Compound, Symmetry, System, Functional, Remark, Result
orthorhombic LaGaO, "Cmcm, #63", -, r²SCAN, -, enthalpy of formation -2.27 eV atom⁻¹
trigonal Sr3TiV2O9, "P-3m1, #164", "double counting: following, bands: r2scan, kelvin: 600", "r2SCAN+DMFT at 600 K, paramagnetic, with an assumed rate for phonons", with mostly assumed scattering, ρ_DMFT(600 K) 171 μΩ cm
tetragonal Ba8AgP5, "I-4, #82", temperature: 300, r2SCAN+rVV10, -, "lattice contribution to the thermal conductivity at room temperature, maximized over direction (Boltzmann equation, r2SCAN functional) 1.15 W m-1 K-1; isotropic average of the lattice thermal conductivity tensor at room temperature without isotopic disorder (phonon Boltzmann equation, r2SCAN meta-GGA) 1.12 W m-1 K-1; four-phonon contribution to the total scattering rate of heat-carrying phonons at room temperature (BTE, r2SCAN) 8.0 %; thermal-conductivity-weighted median phonon mean free path at room temperature from r2SCAN BTE calculations 29.4 nm; κph,a (300 K, r2SCAN BTE) 1.10 W m-1 K-1; component of the lattice thermal conductivity tensor along b at room temperature (DFT-r2SCAN, BTE) 1.10 W m-1 K-1"
Sr4Pt5Cd, C2/m, -, isotropic Eliashberg theory in r2SCAN, -, r2SCAN superconducting transition temperature from isotropic Eliashberg theory 0.6 K
monoclinic NbVTe2Cl6O2F8, "Pm, #6", -, HSE, -, calculated band gap 4.22 eV
ErHg3, P63/mmc, -, r²SCAN, -, bulk modulus B0 73 GPa
rhombohedral beryllium silicate, "R-3, #148", temperature: 300, GGA-PBEsol, -, "c-axis lattice thermal conductivity at room temperature (BTE, PBEsol) 71.74 W m-1 K-1"
tetragonal BaRhSiH, "P4/nmm, #129", -, r²SCAN, -, ρ_calc 5.50 g/cm^3; energy relative to the most stable decomposition products 37 meV per atom; energy of cohesion 4.42 eV atom⁻¹; DOS at EF 0.25 per eV per atom
Pb4La4Ti7O24, I4/mmm, -, r2SCANh, -, calculated band gap 2.49 eV
tetragonal Cu2WO4, "I4_1/amd, #141", -, r²SCAN, -, enthalpy of formation -1.44 eV atom⁻¹
tetragonal Nb3Ga2, "P4/mbm, #127", -, "phonons alone in PBEsol, at 300 K", -, electronic mean free path ℓ at room temperature 10.6 nm
Cs2TiO3, Cmce, (010) surface, r²SCAN, -, γ_surf 0.15 J m⁻²
rhombohedral Rb2WO3(TeO3), "R3m, #160", -, r²SCAN, -, ρ_calc 5.97 g/cm^3; energy relative to the most stable decomposition products 73 meV per atom; energy of cohesion 4.79 eV atom⁻¹
monoclinic MgGa2Te4, "Pc, #7", -, r2SCAN+rVV10, -, bulk modulus B0 31 GPa
hexagonal Sc4Mo5C9, "P-6m2, #187", -, "phonons alone in r2SCAN, at 300 K", -, electron MFP at room temperature from r²SCAN 1.7 nm
monoclinic Hg2In4O2SeS4Cl2, "Pm, #6", -, "r2SCAN+rVV10 with the gap of HSE06, with independent particles", -, "k (film, λ = 193 nm) 1.27; thin-film refractive index (n) at λ = 193 nm 2.26"